r²SCAN run on InOF (space group Pbcm, No. 57) finished: electron density of states mass = 0.27 m_e, effective density of conduction states at 300 K = 3.5e+18 per cm³, distance to the next conduction band = 3.93 eV, hole mass = 1.6 m_e, hole density of states mass = 5.6 m_e, effective density of valence states at 300 K = 3.3e+20 per cm³
r²SCAN run on LuNaAs2O7 (space group C2, No. 5) finished: electron density of states mass = 0.48 m_e, effective density of conduction states at 300 K = 8.3e+18 per cm³, distance to the next conduction band = 2.56 eV, hole mass = 5.5 m_e, hole density of states mass = 7.2 m_e, effective density of valence states at 300 K = 4.8e+20 per cm³